Computed values

formula  space group  system  method  surface energy γ [J/m²]
KTlZrF8  C2/c  (001) surface  r²SCAN  0.39